## Y5S6 [#12], shear strain of +3.38% between the [010] and [001] directions
DFT (r2SCAN) results
avg. NN distance rNN: 2.723 angstrom
shortest bond length from Y to its first coordination sphere: 2.711 angstrom
maximum first-shell Y–neighbour separation r_max: 2.795 angstrom

## InBiS2 [R-3m], +2.4% biaxial strain in the (0001) plane, other dimensions held
DFT (r2SCAN) results
avg. NN distance rNN: 2.679 angstrom
shortest bond length from Bi to its first coordination sphere: 2.793 angstrom
maximum first-shell Bi–neighbour separation r_max: 2.793 angstrom

## CdPbSe2 [#123], fixed PbHgSe2 cell
DFT (r2SCAN) results
avg. NN distance rNN: 2.913 angstrom
mean bond length between the Cd site and its 10 nearest neighbours: 3.383 angstrom

## Ba3SSe2 [#71], shear strain of +1.5% between the [001] and [100] directions
hybrid DFT (HSE06) results
avg. NN distance rNN: 3.230 angstrom
shortest bond length from Se to its first coordination sphere: 3.262 angstrom
maximum first-shell Se–neighbour separation r_max: 3.346 angstrom

## CoVSi [#189], fixed MnCoSi cell
DFT-PBEsol results
avg. NN distance rNN: 2.316 angstrom
mean bond length between the V site and its 15 nearest neighbours: 2.715 angstrom

## Pd4Ag3Al [I4/mmm], on the lattice of Pd4Zn3Al
DFT (r2SCAN) results
avg. NN distance rNN: 2.614 angstrom
mean bond length between the Ag site and its 14 nearest neighbours: 2.811 angstrom

## wurtzite InAs [#186], shear strain of +4.5% between the [0001] and [1-100] directions
DFT (r2SCAN) results
avg. NN distance rNN: 2.636 angstrom
shortest bond length from As to its first coordination sphere: 2.634 angstrom
maximum first-shell As–neighbour separation r_max: 2.656 angstrom

## CrZr2HfN4 [#5], fixed HfZr2TiN4 cell
DFT-PBEsol results
avg. NN distance rNN: 2.189 angstrom
mean bond length between the Cr site and its 6 nearest neighbours: 2.197 angstrom

## ScTi2N [#160], fixed Ti2InN cell
DFT (r2SCAN) results
avg. NN distance rNN: 2.312 angstrom
mean bond length between the Sc site and its 12 nearest neighbours: 3.033 angstrom

## In3Cu12Fe [#123], fixed FePt12In3 cell
DFT (r2SCAN) results
avg. NN distance rNN: 2.665 angstrom
mean bond length between the Cu site and its 12 nearest neighbours: 2.825 angstrom

## Mg2CoZn3 [R-3m], +2.4% shear strain between [11-20] and [1-100]
DFT (r2SCAN) results
avg. NN distance rNN: 2.615 angstrom
shortest bond length from Co to its first coordination sphere: 2.492 angstrom
maximum first-shell Co–neighbour separation r_max: 2.509 angstrom

## Hg2STe [#26], fixed Cd2STe cell
DFT-PBEsol results
avg. NN distance rNN: 2.604 angstrom
mean bond length between the Hg site and its 4 nearest neighbours: 2.672 angstrom

## PbGe4SiN8 [#82], uniaxial [001] strain of +1.6%, laterally clamped
hybrid DFT (HSE06) results
avg. NN distance rNN: 1.823 angstrom
shortest bond length from Ge to its first coordination sphere: 1.806 angstrom
maximum first-shell Ge–neighbour separation r_max: 1.919 angstrom

## Mo2TaS3Se3 [#8], +1.5% biaxial strain parallel to (001), zero out-of-plane strain
r2SCAN+D3(BJ) results
avg. NN distance rNN: 2.465 angstrom
shortest bond length from Ta to its first coordination sphere: 2.439 angstrom
maximum first-shell Ta–neighbour separation r_max: 2.583 angstrom

## Ti2RuO6 [#149], fixed TaTi2O6 cell
DFT (r2SCAN) results
avg. NN distance rNN: 1.996 angstrom
mean bond length between the Ru site and its 6 nearest neighbours: 2.012 angstrom

## Sn2S3Se [#156], +3% biaxial strain parallel to (0001), zero out-of-plane strain
r2SCAN+D3(BJ) results
avg. NN distance rNN: 2.631 angstrom
shortest bond length from S to its first coordination sphere: 2.614 angstrom
maximum first-shell S–neighbour separation r_max: 2.619 angstrom

## HfGa2-type Al2Ti, +1.5% biaxial strain parallel to (001), zero out-of-plane strain
DFT (r2SCAN) results
avg. NN distance rNN: 2.744 angstrom
shortest bond length from Ti to its first coordination sphere: 2.749 angstrom
maximum first-shell Ti–neighbour separation r_max: 3.029 angstrom

## Al3Ga5P8 [#38], uniaxial [001] strain of -3%, laterally clamped
hybrid DFT (HSE06) results
avg. NN distance rNN: 2.342 angstrom
shortest bond length from Ga to its first coordination sphere: 2.342 angstrom
maximum first-shell Ga–neighbour separation r_max: 2.346 angstrom

## VZr2S4Te2 [#8], shear strain of +4.5% between the [010] and [001] directions
r2SCAN+D3(BJ) results
avg. NN distance rNN: 2.538 angstrom
shortest bond length from S to its first coordination sphere: 2.359 angstrom
maximum first-shell S–neighbour separation r_max: 2.573 angstrom

## SnAsS3 [#148], fixed SnPS3 cell
r2SCAN+rVV10 results
avg. NN distance rNN: 2.305 angstrom
mean bond length between the As site and its 4 nearest neighbours: 2.228 angstrom

## GaIn3N2Sb2 [Pm], +2.4% uniaxial strain along [001], other dimensions held
DFT (r2SCAN) results
avg. NN distance rNN: 2.273 angstrom
shortest bond length from Ga to its first coordination sphere: 1.962 angstrom
maximum first-shell Ga–neighbour separation r_max: 1.962 angstrom

## AgCuSbO3 [#7], fixed CuAgBiO3 cell
DFT-PBEsol results
avg. NN distance rNN: 2.011 angstrom
mean bond length between the Sb site and its 6 nearest neighbours: 2.260 angstrom

## W2Ir4CuNi [P4/nmm], +3% biaxial strain in the (001) plane, other dimensions held
DFT (r2SCAN) results
avg. NN distance rNN: 2.716 angstrom
shortest bond length from Ni to its first coordination sphere: 2.714 angstrom
maximum first-shell Ni–neighbour separation r_max: 2.834 angstrom

## MnFe2Co2 [Fmm2], +2.25% shear strain between [010] and [001]
DFT-PBEsol results
avg. NN distance rNN: 2.414 angstrom
shortest bond length from Mn to its first coordination sphere: 2.416 angstrom
maximum first-shell Mn–neighbour separation r_max: 2.422 angstrom

## PbIr2Ca2 [#71], fixed Ca2Ir2Al cell
DFT (r2SCAN) results
avg. NN distance rNN: 2.657 angstrom
mean bond length between the Pb site and its 4 nearest neighbours: 2.587 angstrom

## Nb5Se4 [#87], fixed Hf5Se4 cell
DFT (r2SCAN) results
avg. NN distance rNN: 2.712 angstrom
Nb-site bond distance averaged over the first neighbor shell: 3.056 angstrom

## BiSc7O4Se8 [#107], fixed Sc7BiO4S8 cell
DFT (r2SCAN) results
avg. NN distance rNN: 2.340 angstrom
Se-site bond distance averaged over the first neighbor shell: 2.624 angstrom

## MgMnPt2N [P4/mmm]
DFT-PBEsol results
remark: not the ground state; doubtful
avg. NN distance rNN: 2.166 angstrom
unit-cell edge length c: 3.729 angstrom

## PdCrP [#189], up-up-down spin configuration
DFT-PBEsol results
avg. NN distance rNN: 2.401 angstrom

## Co3Ti2Y [#123], fixed YHf2Co3 cell
DFT-PBEsol results
avg. NN distance rNN: 2.657 angstrom
mean bond length between the Ti site and its 8 nearest neighbours: 2.618 angstrom

## FeCrNa6Si2C2O14 [#6], shear strain of +0.75% between the [010] and [100] directions
hybrid DFT (HSE06) results
remark: not the ground state
avg. NN distance rNN: 1.693 angstrom
shortest bond length from C to its first coordination sphere: 1.262 angstrom
maximum first-shell C–neighbour separation r_max: 1.290 angstrom

## GaAlAu10Eu2 [#115], fixed Ca2Au10AlGa cell
DFT-PBEsol results
avg. NN distance rNN: 2.754 angstrom
mean bond length between the Eu site and its 12 nearest neighbours: 3.187 angstrom